## a free-standing (001) film of 6 cation layers cut from monoclinic (P21/c) HfO2, with 1 HCl taken up on each face per 26 Å² cell
r2SCAN+rVV10 results
remark: not checked against measurements
average cation–Cl bond length for surface Cl coordinated to 1 cation: 2.44 Å
average Bader charge q(Cl) at surface sites with 1 nearest-neighbour cation: -0.68 e
⟨M–O⟩ bond length of 2-coordinated surface O atoms: 1.97 Å
mean Bader charge qB of μ_2-O at the surface: -1.25 e
⟨M–O⟩ bond length of 3-coordinated surface O atoms: 2.05 Å
mean Bader charge qB of μ_3-O at the surface: -1.28 e

## α′-Ag3In (Pm-3m), r2SCAN structure
LAK + Boltzmann transport with a constant relaxation time results
remark: the same calculation in r2SCAN missed its lab check on Hall coefficients for a constant mean free path
ordinary Hall effect (OHE) coefficient at 295 K (weak field, negative for electrons): -0.269 ×10⁻¹⁰ m³/C

## gas-phase dissociative electron attachment e⁻ + TiCl2(NEtMe) → TiCl2 + NEtMe⁻
ωB97M-V//ωB97X-D3(BJ) results
remark: not checked against measurements
minimum energy thermochemically required for the reaction at 0 K: 2.74 eV

## gas-phase dissociative ionization e⁻ + SiH3(SMe) → SiH3 + SMe⁺ + 2 e⁻
B2GP-PLYP-D3(BJ)//ωB97X-D3(BJ) results
remark: not checked against measurements
minimum energy thermochemically required for the reaction at 0 K: 12.65 eV

## aqueous cleavage of the Si-H bond of Si(BH3⁻)(SiH3)(OH)-H (a cluster model of silicon with boron) by OH⁻, explicit solvation by 3 further H2O, 1 mol dm⁻³ etchant, by an associative mechanism
LC-ωPBE-D3(BJ)/SMD//B3LYP-D4 results
remark: this method missed its lab check; the change with temperature is unreliable; continuum solvation is poor at so high a charge
base-10 logarithm of the per-bond Eyring rate in s⁻¹ at 80 °C and an etchant concentration of 1 mol L⁻¹: -1.3

## reaction C2H6* → 2 CH3* on Si-terminated tetragonal WSi2(112)
optB88-vdW//rev-vdW-DF2 results
remark: not checked against measurements
ΔE of reaction with adsorbates at infinite separation: -1.35 eV

## Cl atom elimination from B(CF3)Cl2 upon gas-phase electron capture to leave the B(CF3)Cl⁻ anion
PBE0-D3(BJ)//ωB97X-D3(BJ) results
remark: not checked against measurements; a ground state's spin is unsure
minimum energy thermochemically required for the reaction at 0 K: 3.84 eV

## gas-phase reaction Si(CH3)3(N(C(CH3)(NCH3))(CH3)) → Si(CH3)(N(C(CH3)(NCH3))(CH3)) + C2H6
r2SCAN+rVV10//PBE0-D3(BJ) results
remark: not checked against measurements
heat of reaction, ΔH, at 298 K: 167.0 kJ mol⁻¹

## the aqueous cleavage of the Si-O bond of Si(OSiH3)2(CH3)-OSiH3 (a cluster model of a low-k organosilicate) by two HF, 3 further explicit waters, etchant at 1 mol/L, its parts already together, direct path with no adduct
LC-ωPBE-D3(BJ)/SMD//B3LYP-D4 results
remark: this method missed its lab check; the change with temperature is unreliable
log10(k_Eyring/s⁻¹) per bond at 80 °C with 1 mol/L pre-associated etchant: -0.4

## CdS (P63mc), I1 stacking fault on (0001), repeated every 51 Å
DFT (r2SCAN) results
remark: not checked against measurements
theoretical narrowing of the energy gap Eg: 0.010 eV
VBM shift relative to the perfect crystal: 0.002 eV
ΔEc relative to the perfect crystal (positive = higher in energy): -0.007 eV

## a-InGaZnO (In:Ga:Zn = 4:2:3), O atom (bonded to 4 In; 3.35 Å from the defect) at an O vacancy (charge +2; the missing O was bonded to 2 In, 1 Ga and 1 Zn; nearest metals Zn at 2.0 Å, In at 2.3 Å, In at 2.4 Å, Ga at 2.5 Å and Ga at 2.7 Å)
DFT (r2SCAN) results
remark: such values missed their lab check; a learned potential made the glass
¹⁷O C_Q: -2.87 MHz
ηQ: 0.42

## nickel monosilicide (Pnma, No. 62), V_Si–S complex, S coordinated by 6 Ni and 2 Si, vacancy formation energy included, S referenced to S2 gas and removed Si to elemental Si
r2SCAN+rVV10 on rescaled r2SCAN geometries results
remark: not checked against measurements
heat of solution without zero-point correction: 0.33 eV
dissolution energy with r2SCAN zero-point correction: 0.36 eV

## wurtzite GaN doped with 33.3% Sc on the cation sites, stress-free, Ga32Sc16N48 SQS supercell, one configuration
DFT (LDA) results
remark: the same calculation in r2SCAN+rVV10 missed its lab check
in-plane optical dielectric constant (perpendicular to c): 6.15
out-of-plane optical dielectric constant (parallel to c): 6.36

## α-quartz silica, P–B defect pair (P_Si–B_Si), charge +1, spin 1/2, about C1 symmetry, nucleus: O with 2 Si at 1.59 to 1.62 Å, 2.64 Å from the atom with the most spin
hybrid DFT (HSE06) results
¹⁷O principal hyperfine coupling constant (smallest in magnitude): 2.66 MHz
¹⁷O A-tensor eigenvalue of intermediate magnitude: 2.74 MHz
¹⁷O A-tensor eigenvalue of largest magnitude: -14.2 MHz
core-polarisation term of the isotropic ¹⁷O HFCC: 4.55 MHz

## half-monolayer (2×1)-O structure on Mo(110), with O in threefold-coordinated hollows, after adsorbing Cl at an areal density of 7.2 × 10¹⁴ cm⁻², 1.12 nm² slab cell
r2SCAN+rVV10 results
remark: a rebuilt layer, which a real surface needn't reach
average Bader charge, before surface modification, on surface Mo atoms that receive 1 added Cl: 0.49 e
mean QTAIM (Bader) atomic charge of surface Mo in the modified surface, 1 added Cl attached: 0.81 e
mean length of the intact back bonds to Mo, O before the modification (surface Mo bonded to 1 Cl of the added atoms): 2.602 Å
mean length of the intact back bonds to Mo, O after the modification (surface Mo bonded to 1 Cl of the added atoms): 2.620 Å

## amorphous InGaZnO4, O atom (neighbours Zn at 1.95 Å (which has 5 O), In at 2.10 Å (6 O), In at 2.10 Å (5 O); H at 2.25 Å; 2.25 Å from the defect) at an O vacancy holding one H (charge -1; as H on metal; the missing O was bonded to 3 In and 1 Zn; nearest metals Zn at 1.6 Å, In at 1.9 Å, In at 2.4 Å, In at 2.4 Å and Ga at 3.5 Å)
DFT (r2SCAN) results
remark: not checked against measurements; a learned potential made the glass; metals trap two of the electrons, and in HSE06 such forms are almost never as stable as charge +1; without the cell's charged background, about 0.2 eV higher per unit of positive charge; with the core hole its sign may differ
initial-state O 1s core-level shift (CLS) from the mean O binding energy in the defect-free film: -0.66 eV
O 1s BE shift (initial state only, same atom, defective minus pristine): -0.79 eV

## wurtzite aluminum nitride (P63mc, No. 186), substitutional As impurity at the Al site, charge 0, atom: N with 3 Al at 1.90 to 1.93 Å and 1 As at 1.94 Å, 1.9 Å from the defect
PBEsol ΔSCF on r2SCAN geometries results
remark: such values missed their lab check
binding-energy shift of the N 1s photoemission peak from its position in the defect-free material: 0.47 eV

## 4H-silicon carbide, vacancy–Ti defect pair (V_C–Ti_Si), 4H polytype, charge +1, spin 1/2, on the hexagonal site of C and the quasi-cubic site of Si, about Cs symmetry, nucleus: Si with 4 C at 1.89 to 1.91 Å, 3.37 Å from the atom with the most spin
hybrid DFT (HSE06) results
Voronoi atomic spin population ρ: 0.004 electrons
integrated s spin density inside the atomic PAW sphere: 0.002 electrons
l = 1 component of the spin population in the atom's PAW sphere: 0.002 electrons

## Cl-capped silicon (100)-(2×1) surface, one Cl on each atom of the dimers, PH3 adsorbed, in-plane cell area 1.18 nm²
rev-vdW-DF2//r2SCAN+rVV10 results
remark: not checked against measurements
non-dissociative adsorption energy (negative if bound): -0.14 eV

## gas-phase reaction Hf(CH3)2Cp2 + cyclo[OSiH2OSiH2OSiH2] → Hf(OSiH2OSiH2OSiH2CH3)(CH3)Cp2, second reactant: a molecular model of a siloxane ring of three Si; surface modeled: silica
ωB97M-V//ωB97X-D3(BJ) results
remark: not checked against measurements
ΔH‡ (298 K, singlet path, vs. separated reactants): 68.2 kJ mol⁻¹

## Se-doped InAs (F-43m, 6.6×10²⁰ cm⁻³, 3.7% of As sites substituted), periodically repeated neutral impurity, at the pure host's r2SCAN+rVV10 lattice constants, SOC not included
HSE06 on r2SCAN geometries results
remark: this method missed its lab check
theoretical ΔEg on doping (host-like band edges): -0.051 eV

## clean TiN(100) surface, reaction [C6H6N]* + Ru(dmbd)(CO)3 → [C6H6N]Ru(dmbd)(CO)2* + CO (Ru(dmbd)(CO)3 = tricarbonyl(2,3-dimethylbutadiene)ruthenium) at a full inhibitor layer of aniline (bound by aniline → C6H6N* + ½ H2; 4.5 per nm²), less one molecule per cell,, lateral cell area 1.78 nm², under 10 Pa of gas
transition-state theory on r2SCAN+rVV10 results
remark: not checked against measurements; an unconfirmed saddle; with estimated vibrations
log10 of the site-normalized net reaction rate in s⁻¹ at 150 °C, with competing channels neglected: -23.8
log10 of the site-normalized net reaction rate in s⁻¹ at 250 °C, with competing channels neglected: -19.8
log10 of the site-normalized net reaction rate in s⁻¹ at 350 °C, with competing channels neglected: -17.1

## a-InGaZnO (In:Ga:Zn = 2:1:3), In atom (bonded to 6 O; 3.97 Å from the defect) at an O vacancy holding one H (charge -1; as H on metal; the missing O was bonded to 1 In and 2 Zn; nearest metals Zn at 1.9 Å, Zn at 2.2 Å, In at 2.4 Å, In at 2.8 Å and Zn at 3.1 Å)
HSE06 on r2SCAN geometries results
remark: such values missed their lab check, which had only other elements; a learned potential made the glass; it may ionize in a larger cell; metals trap two of the electrons, and in HSE06 such forms are almost never as stable as charge +1
C_Q (e²qQ/h) of ¹¹⁵In: 211 MHz

## cubic aluminum arsenide, substitutional Ga impurity at the Al site
DFT (r2SCAN) results
Bader charge of the Ga atom in charge state 0: 0.79 e

## slab model of the monoclinic Hf0.5Zr0.5O2 (001) surface (P21/c, free-standing, 6 cation layers), alternating Hf/Zr layers, coverage of 4 H2O per 27 Å² surface cell on each side
PBEsol on r2SCAN+rVV10 geometries results
remark: not checked against measurements; some molecules are loosely bound and turn easily; sensitive to the arrangement of H
magnitude of the vacuum-level step across the film: 1.45 eV

## the reaction Rh(CH2CHCHCH2)Cp(g) + 18 HCOOH(g) → Rh(s) + 27 CO(g) + 29/2 H2(g) + 9 H2O(g)
optB88-vdW//rev-vdW-DF2 results
remark: this method missed its lab check, putting depositions too far uphill
ΔE_rxn (electronic): 25.85 eV
Gibbs free energy change at 200 °C for gaseous reactants and products each at 1 bar: 0.11 eV
Gibbs free energy change at 300 °C for gaseous reactants and products each at 1 bar: -4.33 eV
Gibbs free energy change at 400 °C for gaseous reactants and products each at 1 bar: -8.79 eV

## InP (F-43m), In vacancy at the perfect screw dislocation, Burgers vector 1/2⟨110⟩, line along ⟨110⟩, core structure: glide set, reconstructed with a double period, one defect per 16.7 Å of line
DFT (r2SCAN) results
remark: this method missed its lab check in Si; a neighbour fills the vacancy at the core or in the bulk
Eb to the dislocation (Eb > 0 attractive), EF − E_VBM = 0.25 eV: 1.55 eV
Eb to the dislocation (Eb > 0 attractive), EF − E_VBM = 0.93 eV: 1.60 eV

## a-InGaZnO (In:Ga:Zn = 1:1:4), 84 O atoms, defect-free, melt-quenched sample 4
DFT (r2SCAN) results
remark: not checked against measurements; a learned potential made the glass
initial-state ΔBE(O 1s), avg. of the 3 atoms bonded to 2 Ga + 2 Zn vs. avg. of all O: 0.85 eV
initial-state ΔBE(O 1s), avg. of the 9 atoms bonded to 1 Ga + 2 Zn vs. avg. of all O: -0.37 eV
initial-state ΔBE(O 1s), avg. of the 10 atoms bonded to 1 Ga + 3 Zn vs. avg. of all O: 0.42 eV
avg. O 1s ΔBE vs. overall mean (initial state, 5 sites bonded to 2 In + 1 Ga + 1 Zn): 0.20 eV
initial-state ΔBE(O 1s), avg. of the 4 atoms bonded to 2 In + 2 Zn vs. avg. of all O: -0.06 eV
initial-state ΔBE(O 1s), avg. of the 4 atoms bonded to 3 In + 1 Zn vs. avg. of all O: 0.00 eV

## bare Co(0001), reaction Ru(tmm)(CO)3 → Ru(tmm)(CO)2* + CO* (Ru(tmm)(CO)3 = tricarbonyl(trimethylenemethane)ruthenium) at a full inhibitor layer of butanethiol (bound by BuSH → C4H9S* + ½ H2; 6.1 per nm²), less one molecule per cell,, 1.47 nm² cell
r2SCAN+rVV10 results
remark: not checked against measurements; a spectator ligand has slipped on or left its metal
reaction energy to the adsorbed products, relative to the separated reactants: 0.27 eV

## gas-phase abstraction Ru(CH2CHCHCH2)(PhEt) + CH3 → Ru(cyclo[C(CH2CH2)CHCHCHCHCH])(CH2CHCHCH2) + CH4, PhEt: ethylbenzene
ωB97X-D3(BJ) results
charge on Ru in the first product from Hirshfeld population analysis: 0.32 e
r_C–H (new bond in product 2): 1.10 Å
Mayer bond index for the C-H bond formed in the second product: 1.00
net charge on C in the second product from Hirshfeld population analysis: -0.17 e

## the gas-phase reaction Ni(C2H4)(CO)3 → Ni(C2H4)(CO)2 + CO
r2SCAN-D4//PBE0-D3(BJ) results
remark: this method missed its lab check
DH_298 (bond dissociation enthalpy): 93.1 kJ mol⁻¹

## reaction Ta(Cp)* → Ta(cyclo[CCHCHCHCH])* + H* on N-terminated ε-TaN(10-11)
harmonic transition-state theory on RPBE//rev-vdW-DF2 results
log10 of the forward rate constant in s⁻¹ at 200 °C: 5.7
log10 of the forward rate constant in s⁻¹ at 300 °C: 6.9
log10 of the forward rate constant in s⁻¹ at 400 °C: 7.7
base-10 logarithm of the per-site reverse rate constant in s⁻¹ at 300 °C and unit coverages: 5.2